First-principles data

| compound | case | theory | remark | C_Q(⁷¹Ga) [MHz] | asymmetry parameter of the nuclear quadrupole interaction |
|---|---|---|---|---|---|
| amorphous InGaZnO4 (cooled at 3 K/ps) | Ga atom (with a share of the trapped electrons; neighbours O at 1.88, 1.88 and 1.97 Å; nearest metal Zn at 2.51 Å; 1.41 Å from the defect) at an O vacancy (charge 0; the missing O was bonded to 2 Ga and 1 Zn; nearest metals Ga at 1.4 Å, Zn at 1.4 Å, Ga at 2.1 Å, Zn at 3.5 Å and Zn at 3.6 Å) | HSE06 on r²SCAN geometries | such values missed their lab check; a learned potential made the glass | -24.0 | 0.83 |